DFT results

At the r²SCAN level, the (10-1) surface of Zr5Se2S4 [C2/m] shows a surface energy σ of 0.45 J m⁻².

At the r²SCAN level, GaTi<sub>2</sub>C MAX phase (20-21) [P6<sub>3</sub>/mmc] shows a surface energy σ of 2.13 J m⁻².

According to r²SCAN, the (130) surface of La5Al2 [Ibam] has a surface energy σ of 0.85 J m⁻².

According to r²SCAN, Ni<sub>2</sub>O<sub>5</sub>P (1 0 3) [I4<sub>1</sub>/amd] has a surface energy σ of 1.29 J m⁻².

According to r²SCAN, the (1 1 2) face of calcium metagermanate (CaGeO<sub>3</sub>) [Cmcm] has a surface energy σ of 0.86 J m⁻².

At the r²SCAN level, ZnNb<sub>5</sub>Sb<sub>2</sub> (0 0 1) [I4/mcm] shows a surface energy σ of 1.75 J m⁻².

At the r²SCAN level, WTi<sub>2</sub>B<sub>2</sub> (2 1 1) [P4/mbm] shows a surface energy σ of 3.15 J m⁻².

At the r²SCAN+rVV10 level, KCs<sub>2</sub>SbBr<sub>6</sub> (1 0 0) [Fm-3m] shows a surface energy σ of 0.17 J m⁻².

According to r²SCAN, Fe<sub>13</sub>Mn<sub>3</sub> (0 1 0) [Amm2] has a surface energy σ of 2.25 J m⁻².

According to r²SCAN+rVV10, Mg(CH<sub>5</sub>N<sub>3</sub>)<sub>6</sub>(BH<sub>4</sub>)<sub>2</sub> (01-12) [R-3] has a surface energy σ of 0.25 J m⁻².

At the r²SCAN+rVV10 level, AgCa<sub>2</sub>SbO<sub>6</sub> (1 1 2) [P2<sub>1</sub>/c] shows a surface energy σ of 1.09 J m⁻².

According to r²SCAN, the (101) surface of Cd15Be8TaO24 [P1] has a surface energy σ of 0.69 J m⁻².

At the r²SCAN level, FeTaAs (1 1 1) [Pnma] shows a surface energy σ of 1.31 J m⁻².

At the r²SCAN level, the (011) surface of Sr3Ga2O6 [P21/c] (remark: perhaps lowered by a distortion) shows a surface energy σ of 0.84 J m⁻².

At the RPBE level, HgAu<sub>4</sub>Pd<sub>7</sub> (1 0 -1) [P-1] shows a surface energy σ of 0.85 J m⁻².

According to r²SCAN, Ga<sub>8</sub>Ag<sub>8</sub>TeSe<sub>7</sub>S<sub>8</sub> (1 0 1) [P1] has a surface energy σ of 0.38 J m⁻².

At the r²SCAN level, Pt<sub>4</sub>PrB (0001) [P6/mmm] shows a surface energy σ of 1.57 J m⁻².

At the r²SCAN level, ZnCa<sub>2</sub>AsN (0 0 1) [P4/mmm] shows a surface energy σ of 0.98 J m⁻².

According to r²SCAN, the (210) surface of CaS [F-43m] has a surface energy σ of 0.73 J m⁻².

According to r²SCAN, orthorhombic SBT (5 1 1) [Cmc2<sub>1</sub>] has a surface energy σ of 1.13 J m⁻².

At the r²SCAN+D4 level, Bi<sub>4</sub>GeTe<sub>7</sub> (10-13) [P-3m1] shows a surface energy σ of 0.40 J m⁻².

At the r²SCAN+rVV10 level, PTe<sub>16</sub>Se<sub>7</sub>O<sub>56</sub> (2 2 -1) [Cm] shows a surface energy σ of 0.45 J m⁻².

At the r²SCAN+U level, MoV<sub>3</sub>O<sub>6</sub> (10-14) [R3] (remark: may be polar) shows a surface energy σ of 1.78 J m⁻².

At the r²SCAN level, the (10-17) surface of Hf4N3 [R-3m] shows a surface energy σ of 1.78 J m⁻².

At the r²SCAN level, the (10-11) surface of La8Ti7Sb8SiO48 [P312] shows a surface energy σ of 0.99 J m⁻².

According to PBEsol, ZnTi<sub>6</sub>Sb (2 2 1) [Pm-3] has a surface energy σ of 1.96 J m⁻².

At the r²SCAN level, Sn<sub>3</sub>PtLa<sub>3</sub> (0 0 1) [Pmmn] shows a surface energy σ of 0.53 J m⁻².

According to r²SCAN, the (0 1 2) face of cesium dicyanamide (CsC<sub>2</sub>N<sub>3</sub>) [Pbcm] has a surface energy σ of 0.12 J m⁻².

At the r²SCAN+rVV10 level, HgTeSe<sub>2</sub> (1 1 1) [C2/m] shows a surface energy σ of 0.32 J m⁻².

At the r²SCAN level, the (0 0 1) face of thorium oxytelluride (ThOTe) [P4/nmm] shows a surface energy σ of 0.06 J m⁻².

At the r²SCAN level, the (100) surface of TaON [C2/m] shows a surface energy σ of 1.10 J m⁻².

At the r²SCAN level, the (121) surface of CaZn15Si8O32 [P1] shows a surface energy σ of 0.79 J m⁻².